DFT results

Ga3BAs3Sb (Cm) was studied in r2SCAN meta-GGA, where its B-site bond length averaged over the 4 nearest neighbours equals 2.255 Å.
In3B3P4As2 (Cm) was studied in DFT (PBE), where its B-site bond length averaged over the 4 nearest neighbours equals 2.182 Å.
InBN2 (Cm) was studied in DFT (PBE), where its B-site bond length averaged over the 4 nearest neighbours equals 1.708 Å.
Within DFT (PBEsol), In5BN6 (Cm) is found to have a B-site bond length averaged over the 4 nearest neighbours of 1.760 Å.
Within r2SCAN meta-GGA, InBAlAs3 (Cm) is found to have a B-site bond length averaged over the 4 nearest neighbours of 2.161 Å.
Within DFT (PBEsol), InBAl2N4 (Cm) is found to have a B-site bond length averaged over the 4 nearest neighbours of 1.694 Å.
Within r2SCAN meta-GGA, GaB4As5 (Cm) is found to have a B-site bond length averaged over the 4 nearest neighbours of 2.103 Å.
Ga2B2AsSb3 (Pm) was studied in r2SCAN meta-GGA, where its B-site bond length averaged over the 4 nearest neighbours equals 2.351 Å.